r²SCAN shifted to the HSE06 gap+SOC predicts that RaPb₂BrF₅ in P4/nmm has a n_∞ of 1.91, an electronic contribution to the dielectric constant of 3.67, a n at 589 nm of 1.97, a long-wavelength Δn of 0.048, a refractive-index anisotropy at 589 nm of 0.061 and a V_d of 22.

r²SCAN shifted to the HSE06 gap predicts that Cs₂Mo₃O₉(SeO₃) in P6₃ has a n_∞ of 2.08, an electronic contribution to the dielectric constant of 4.33, a n at 589 nm of 2.16, a long-wavelength Δn of 0.050, a refractive-index anisotropy at 589 nm of 0.064 and a V_d of 19.

r²SCAN+rVV10 shifted to the HSE06 gap gives rubidium potassium bromide (Rb₃KBr₄) in Pm-3m a n_∞ of 1.60, an electronic contribution to the dielectric constant of 2.57, a n at 589 nm of 1.62, a V_d of 38, a photon energy hν at the 1 per micron onset of direct absorption of 5.55 eV and a calculated blueshift of the absorption onset from the bandgap of 0.01 eV.

r²SCAN+rVV10 shifted to the HSE06 gap gives thallium silver gadolinium iodide (Tl₂AgGdI₆) in P-3 a n_∞ of 2.16, an electronic contribution to the dielectric constant of 4.67, a n at 589 nm of 2.25, a long-wavelength Δn of 0.041, a refractive-index anisotropy at 589 nm of 0.053 and a V_d of 17.

r²SCAN+U shifted to the HSE06 gap predicts that nickel manganite in Fdd2 has a n_∞ of 2.17, an electronic contribution to the dielectric constant of 4.72, a n at 589 nm of 2.27, a long-wavelength Δn of 0.271, a refractive-index anisotropy at 589 nm of 0.286 and a V_d of 14.

r²SCAN+rVV10 shifted to the HSE06 gap predicts that ZnSnSbP in I212121 has a n_∞ of 3.68, an electronic contribution to the dielectric constant of 13.5, a n at 589 nm of 4.40, a long-wavelength Δn of 0.048, a refractive-index anisotropy at 589 nm of 0.202 and a photon energy hν at the 1 per micron onset of direct absorption of 0.70 eV.

r²SCAN shifted to the HSE06 gap gives TiRuOsGe in F-43m a n_∞ of 4.70, an electronic contribution to the dielectric constant of 22.1, a n at 589 nm of 5.70, a photon energy hν at the 1 per micron onset of direct absorption of 1.28 eV, a calculated blueshift of the absorption onset from the bandgap of 0.59 eV and a photon energy hν at the 10 per micron onset of direct absorption of 2.07 eV.

r²SCAN shifted to the HSE06 gap predicts that cesium palladium ruthenium oxide (CsPdRu₂O₈) in C2/m has a n_∞ of 3.45, an electronic contribution to the dielectric constant of 11.9, a n at 589 nm of 2.30, a long-wavelength Δn of 1.180, a refractive-index anisotropy at 589 nm of 0.615 and a photon energy hν at the 1 per micron onset of direct absorption of 1.17 eV.

r²SCAN shifted to the HSE06 gap predicts that Cs3RbCu2F9 in P-3m1 has a n_∞ of 2.38, an electronic contribution to the dielectric constant of 5.65, a n at 589 nm of 1.71, a long-wavelength Δn of 1.564, a refractive-index anisotropy at 589 nm of 1.317 and a photon energy hν at the 1 per micron onset of direct absorption of 0.90 eV.

r²SCAN+rVV10 shifted to the HSE06 gap gives Na2TlAg3Cl6 in C2/m a n_∞ of 1.95, an electronic contribution to the dielectric constant of 3.81, a n at 589 nm of 2.01, a long-wavelength Δn of 0.030, a refractive-index anisotropy at 589 nm of 0.035 and a V_d of 23.

r²SCAN shifted to the HSE06 gap gives Ca₃O₂(AsO₄) in Cmc2₁ a n_∞ of 1.94, an electronic contribution to the dielectric constant of 3.75, a n at 589 nm of 2.26, a long-wavelength Δn of 0.609, a refractive-index anisotropy at 589 nm of 1.320 and a photon energy hν at the 1 per micron onset of direct absorption of 2.48 eV.

r²SCAN shifted to the HSE06 gap gives lead lanthanum fluoride (PbLa₂F₈) in C2/m a n_∞ of 1.69, an electronic contribution to the dielectric constant of 2.87, a n at 589 nm of 1.71, a long-wavelength Δn of 0.029, a refractive-index anisotropy at 589 nm of 0.029 and a V_d of 59.

r²SCAN shifted to the HSE06 gap gives Rb₂Mg(TeO₃)₂ in R-3m a n_∞ of 1.83, an electronic contribution to the dielectric constant of 3.34, a n at 589 nm of 1.87, a long-wavelength Δn of 0.162, a refractive-index anisotropy at 589 nm of 0.182 and a V_d of 30.

r²SCAN+rVV10 shifted to the HSE06 gap predicts that SrCaAsCl in R3m has a n_∞ of 2.34, an electronic contribution to the dielectric constant of 5.47, a n at 589 nm of 2.74, a long-wavelength Δn of 0.035, a refractive-index anisotropy at 589 nm of 0.247 and a photon energy hν at the 1 per micron onset of direct absorption of 2.18 eV.

r²SCAN shifted to the HSE06 gap gives rubidium holmium yttrium oxide (Rb₂HoYO₄) in P-3m1 a n_∞ of 1.84, an electronic contribution to the dielectric constant of 3.38, a n at 589 nm of 1.87, a long-wavelength Δn of 0.057, a refractive-index anisotropy at 589 nm of 0.060 and a V_d of 40.

r²SCAN shifted to the HSE06 gap+SOC gives cesium rubidium lead fluoride (CsRbPb₂F₆) in Amm2 a n_∞ of 1.68, an electronic contribution to the dielectric constant of 2.81, a n at 589 nm of 1.71, a long-wavelength Δn of 0.023, a refractive-index anisotropy at 589 nm of 0.029 and a V_d of 25.